Zr5Zn2 [I4/mmm] (spin-orbit: if heavy) was studied in anisotropic Eliashberg theory in r2SCAN, where its anisotropic Eliashberg Tc (r2SCAN, with any spin-orbit correction) equals 4.8 K.

V6CoGa [Pm-3] (spin-orbit: if heavy) was studied in anisotropic Eliashberg theory in r2SCAN, where its anisotropic Eliashberg Tc (r2SCAN, with any spin-orbit correction) equals 20.6 K.

Within anisotropic Eliashberg theory in r2SCAN, TiAl5 [P2/m] (spin-orbit: if heavy) is found to have an anisotropic Eliashberg Tc (r2SCAN, with any spin-orbit correction) of 0.3 K.

Sc4GeS3 [R-3m] (spin-orbit: if heavy) was studied in anisotropic Eliashberg theory in r2SCAN, where its anisotropic Eliashberg Tc (r2SCAN, with any spin-orbit correction) equals 2.3 K.

Within anisotropic Eliashberg theory in r2SCAN, TiVC2 [Fd-3m] is found to have an anisotropic Eliashberg Tc (r2SCAN, with any spin-orbit correction) of 5.3 K.

ZrNbN [P4/mmm] (spin-orbit: if heavy) was studied in anisotropic Eliashberg theory in r2SCAN, where its anisotropic Eliashberg Tc (r2SCAN, with any spin-orbit correction) equals 5.3 K.

La2Y [Cmcm] (spin-orbit: if heavy) was studied in anisotropic Eliashberg theory in r2SCAN (remark: relaxed again to a volume 8% larger than its try's), where its anisotropic Eliashberg Tc (r2SCAN, with any spin-orbit correction) equals 6.8 K.

Ti2CN [R-3m] was studied in anisotropic Eliashberg theory in r2SCAN, where its anisotropic Eliashberg Tc (r2SCAN, with any spin-orbit correction) equals 2.4 K.

Within anisotropic Eliashberg theory in r2SCAN, V3Mo3C5 [Cm] (spin-orbit: if heavy) is found to have an anisotropic Eliashberg Tc (r2SCAN, with any spin-orbit correction) of 2.3 K.

Within anisotropic Eliashberg theory in r2SCAN, RuB2 [R-3m] (spin-orbit: if heavy) is found to have an anisotropic Eliashberg Tc (r2SCAN, with any spin-orbit correction) of 23.3 K.

Within anisotropic Eliashberg theory in r2SCAN, Zr4Tc [I4/m] (spin-orbit: if heavy) is found to have an anisotropic Eliashberg Tc (r2SCAN, with any spin-orbit correction) of 4.5 K.

Sc3AlO [Pm-3m] (spin-orbit: if heavy) was studied in anisotropic Eliashberg theory in r2SCAN, where its anisotropic Eliashberg Tc (r2SCAN, with any spin-orbit correction) equals 0.8 K.

Ru2B [P63/mmc] (spin-orbit: if heavy) was studied in anisotropic Eliashberg theory in r2SCAN, where its anisotropic Eliashberg Tc (r2SCAN, with any spin-orbit correction) equals 0.0 K.

Within anisotropic Eliashberg theory in r2SCAN, LiCu2Si [Fm-3m] (spin-orbit: if heavy) is found to have an anisotropic Eliashberg Tc (r2SCAN, with any spin-orbit correction) of 0.0 K.

CaAl3 [R-3m] (spin-orbit: if heavy) was studied in anisotropic Eliashberg theory in r2SCAN, where its anisotropic Eliashberg Tc (r2SCAN, with any spin-orbit correction) equals 1.3 K.

Y2Rh3Cu [R-3m] (spin-orbit: if heavy) was studied in anisotropic Eliashberg theory in r2SCAN, where its anisotropic Eliashberg Tc (r2SCAN, with any spin-orbit correction) equals 0.3 K.

YTcRu [Ima2] (spin-orbit: if heavy) was studied in anisotropic Eliashberg theory in r2SCAN, where its anisotropic Eliashberg Tc (r2SCAN, with any spin-orbit correction) equals 8.7 K.

Within anisotropic Eliashberg theory in r2SCAN, MoRu3B8 [Pmm2] (spin-orbit: if heavy) is found to have an anisotropic Eliashberg Tc (r2SCAN, with any spin-orbit correction) of 0.1 K.

Ti3Co3BeB2 [P-62m] (spin-orbit: if heavy) was studied in anisotropic Eliashberg theory in r2SCAN, where its anisotropic Eliashberg Tc (r2SCAN, with any spin-orbit correction) equals 0.0 K.

Within anisotropic Eliashberg theory in r2SCAN, Ti4Al2CO [P-3m1] is found to have an anisotropic Eliashberg Tc (r2SCAN, with any spin-orbit correction) of 0.9 K.

Within anisotropic Eliashberg theory in r2SCAN, Ti2BN [Cmcm] is found to have an anisotropic Eliashberg Tc (r2SCAN, with any spin-orbit correction) of 2.0 K.

Within anisotropic Eliashberg theory in r2SCAN, BaNb3O6 [P-62m] (spin-orbit: if heavy) is found to have an anisotropic Eliashberg Tc (r2SCAN, with any spin-orbit correction) of 0.0 K.

Within anisotropic Eliashberg theory in r2SCAN, ZrNbC2 [P4/mmm] (spin-orbit: if heavy) is found to have an anisotropic Eliashberg Tc (r2SCAN, with any spin-orbit correction) of 11.5 K.

Within anisotropic Eliashberg theory in r2SCAN, Ti3NbC2N2 [P4/mmm] (spin-orbit: if heavy) is found to have an anisotropic Eliashberg Tc (r2SCAN, with any spin-orbit correction) of 9.0 K.